Calculated properties

cubic F4Si in I-43m, cubic by PET-OMat-S+D3(BJ) (machine-learned potential) -> lowest Γ-point phonon frequency excluding acoustic modes (imaginary reported as negative) 104.0 cm^-1
orthorhombic HfS4Sn in Cmmm, orthorhombic by DFT (LDA) -> density of states within about 0.2 eV of the Fermi energy 0.096 states/eV per atom
tetragonal Au8Cr in I4/mmm, tetragonal by MN15-L -> density of states within about 0.2 eV of the Fermi energy 0.267 states/eV per atom, spin polarization ratio near the Fermi energy -10.50 %, max. atomic spin moment m_s 4.108 μ_B
La2Y2PSbBi2 in P2/m, -2.4% biaxial strain in the (100) plane by DFT (PBEsol) (remark: without LO-TO splitting) -> highest phonon wavenumber at q = 0 (without LO–TO splitting) 240 cm^-1
tetragonal Al4W in I4/m, tetragonal by hybrid DFT (HSE06) -> density of states within about 0.2 eV of the Fermi energy 0.384 states/eV per atom
Zr6Ag3AlIn2 in Cmmm by DFT (PBEsol) -> polycrystalline longitudinal elastic wave velocity v_l 4.700 km/s, transverse elastic wave velocity in the polycrystal 2.432 km/s, Debye temperature (elastic) 300.1 K
triclinic Bi2In2OS5 in P1, triclinic, -2.25% biaxial strain in (010), no Poisson relaxation by DFT (PBEsol) (remark: without LO-TO splitting) -> highest phonon wavenumber at q = 0 (without LO–TO splitting) 490 cm^-1
BaCdGa3 in I-4m2 by PET-MAD-S 1.6 (machine-learned potential) -> stiffness matrix element C44 41.11 GPa, isotropic Poisson ratio (VRH) 0.222, polycrystalline longitudinal elastic wave velocity v_l 3.693 km/s, transverse elastic wave velocity in the polycrystal 2.207 km/s, Debye temperature (elastic) 253.4 K